clean (110) facet of Mo, reaction MeSH → SMe* + H* (by S-H scission; MeSH = methanethiol), 1.12 nm² supercell by RPBE//r2SCAN+rVV10 (remark: r2SCAN+rVV10 missed its lab check on barriers) -> activation barrier (from the adsorbed state) 0.19 eV, transition-state energy (relative to the separated reactants) -0.68 eV
amorphous Al₂O₃ surface bearing 7.2 OH groups per nm², reaction Hf(OtBu)4 → Hf(OtBu)3* + OtBu* (Hf(OtBu)4 = tetrakis(tert-butoxo)hafnium), 2.22 nm² periodic slab, gas held at 10 Pa by transition-state theory on optB88-vdW//r2SCAN+rVV10 (remark: r2SCAN+rVV10 missed its lab check on sticking probabilities; includes a surface proton's move; one patch of a glass that a learned potential made; other bonds change too; the product can fall back, so it assumes a further step that takes 1 s; the saddle may be that of another motion; the slab has a lower form; with estimated vibrations) -> log10 of the net rate per site in s⁻¹, ignoring competing reactions (150 °C) 0.1, log10 of the net rate per site in s⁻¹, ignoring competing reactions (250 °C) 0.1, log10 of the net rate per site in s⁻¹, ignoring competing reactions (350 °C) -2.7, log10 of the net rate per site in s⁻¹, ignoring competing reactions (450 °C) -5.1
amorphous indium-zinc oxide (1:1 In:Zn), O atom (bonded to 3 In and 1 Zn; 3.07 Å from the defect) at an O vacancy holding one H (charge +1; as H on metal; the missing O was bonded to 2 In and 1 Zn; nearest metals Zn at 1.9 Å, In at 1.9 Å, In at 2.1 Å, Zn at 3.4 Å and Zn at 3.5 Å) by r²SCAN (remark: such values missed their lab check; a learned potential made the glass; the sign means little, as η is near 1) -> quadrupole coupling C_Q of ¹⁷O 1.67 MHz, field-gradient asymmetry η 0.97
GaN (P63mc), Mg on Ga's site at the threading mixed (a+c) dislocation, Burgers vector 1/3⟨11-23⟩, line along [0001], glide plane (1-100), lowest core structure found, one defect per 10.4 Å of line by HSE06 on r2SCAN geometries (remark: the same calculation in r2SCAN missed its lab check in Si; may not be converged with the cell's size; an atom probe ranks the edge and mixed cores the other way; the clean core glided as it trapped holes) -> binding energy to the dislocation (positive if they attract, Fermi level 1 eV above the valence band) 1.74 eV, binding energy to the dislocation (positive if they attract, Fermi level 2.79 eV above the valence band) 0.97 eV
adatom of Se on the Se face on free-standing monolayer WSSe (Janus 2H) by rev-vdW-DF2 -> most stable charge with Fermi level in mid gap 0.00 e
4H-silicon carbide (P6₃mc, No. 186), complex of a carbon vacancy and an arsenic-on-silicon substitution, 4H polytype, charge +2, spin 1/2, on the hexagonal site of C and the hexagonal site of Si, about C3v symmetry, nucleus: As with 3 C at 1.95 Å, part of the defect and with the most spin by HSE06 (remark: the isotropic part lacks core polarization; in a test radical the isotropic part was over 25% off the all-electron value) -> isotropic ⁷⁵As hyperfine coupling a 1227 MHz, axial ⁷⁵As hyperfine coupling b (A∥ = a + 2b) 91.1 MHz
CHCHCHCHCH adsorbed on Al-terminated θ-CuAl2(001) by rev-vdW-DF2 -> net Bader charge on the adsorbate -3.44 e, work function change on adsorption (one adsorbate per 1.46 nm²) -0.03 eV, highest harmonic wavenumber of the adsorbate 2969 cm-1
P(NMe2)3 adsorbed on bare Cu(111), 1.14 intact molecules per nm² by rev-vdW-DF2 (remark: the same calculation in r2SCAN+rVV10 missed its lab check) -> adsorption energy (negative if bound) -1.33 eV
the gas-phase silylation TaI5 + Si2H6 → Ta(SiH3)I4 + SiH3I by ωB97M-V on a saddle from the learned potential OrbMol-v2 (remark: not checked against measurements; DFT didn't confirm this saddle) -> transition-state electronic energy relative to the separated reactants (singlet path) 116.4 kJ/mol
amorphous Ga-Zn oxide (Ga:Zn = 1:5), Ga atom (neighbours O at 1.84, 1.93, 1.94, 1.98 and 2.11 Å; nearest metal Zn at 2.91 Å; 4.17 Å from the defect) at interstitial H (charge 0; as H on metal; nearest metals Zn at 1.7 Å, Zn at 1.8 Å, Zn at 3.0 Å, Zn at 3.1 Å and Zn at 3.3 Å) by LAK on r2SCAN geometries (remark: a learned potential made the glass; the isotropic part lacks core polarization; this form is never the stable one in HSE06) -> isotropic ⁶⁹Ga hyperfine coupling -25.5 MHz, principal ⁶⁹Ga hyperfine value (smallest in size) -23.8 MHz, principal ⁶⁹Ga hyperfine value (middle in size) -26.4 MHz, principal ⁶⁹Ga hyperfine value (largest in size) -26.5 MHz
amorphous In-Ga oxide (In:Ga = 3:1), Ga atom (bonded to 4 O; 2.97 Å from the defect) at interstitial H (charge -1; as a hydroxyl; nearest metals In at 2.6 Å, In at 2.8 Å, In at 2.8 Å, In at 2.9 Å and Ga at 3.0 Å) by HSE06 on r2SCAN geometries (remark: such values missed their lab check; a learned potential made the glass; the structure isn't a minimum in HSE06; it may ionize in a larger cell; metals trap two of the electrons, and in HSE06 such forms are almost never as stable as charge +1; includes a lasting rearrangement of the glass) -> quadrupole coupling C_Q of ⁷¹Ga 15.7 MHz
the gas-phase reaction Si(CH3)3(N(CH3)2) + cyclo[NHSiH2NHSiH2] → Si(CH3)3(NHSiH2NHSiH2N(CH3)2), second reactant: a molecular model of a silazane ring of two Si; surface modeled: silicon nitride by r2SCAN-D4//ωB97X-D3(BJ) (remark: not checked against measurements; a structure keeps a stray imaginary mode) -> reaction enthalpy at 298 K -116.7 kJ/mol
the reaction RhCl(CO)2* + Si* → Rh(CO)2* + SiCl* on Si-terminated MnP-type RhSi(011) (axes b < a < c) by r2SCAN+rVV10//rev-vdW-DF2 (remark: this method puts whole depositions too far uphill) -> reaction energy (each species adsorbed separately) -0.30 eV
monoclinic zirconium dioxide, vacant O lattice site, 4-fold coordinated O site, defect charge +2, 1e20 defects per cm³, isotropic average, scattering by free carriers not included by HSE06 (partly with r2SCAN force constants) + T-matrix and Boltzmann transport (remark: the same calculation in r2SCAN missed its lab check on dopants that give free carriers; the defect's scattering is probably a little low; the host's anharmonic force constants fit less well than usual; a lower structure may have been missed; this charge state may not be the stable one) -> reduction of the lattice thermal conductivity at 300 K 15 %, added thermal resistivity at 300 K 16 m K/kW
polar orthorhombic (Pca21) ZrO₂ with Ba on 6.25% of the cation sites and compensating vacancies on 3.12% of the O sites, biaxially strained (+2%) (001) film, one Zr₃₀Ba₂O₆₂ special quasi-random supercell, monodomain state, direction 1 the long axis and direction 3 the polar axis, with P measured from fluorite by LDA (remark: not checked against measurements) -> elastic constant C11 277 GPa, elastic constant C22 300 GPa, elastic constant C33 294 GPa, elastic constant C23 90 GPa, elastic constant C13 85 GPa, elastic constant C12 86 GPa
H/Co(0001) (θ = 1 ML, fcc hollows), reaction H2 → H* + H*, 0.84 nm² supercell by r2SCAN+rVV10 (remark: not checked against measurements) -> reaction energy (from the separated reactants to the adsorbed products) 1.11 eV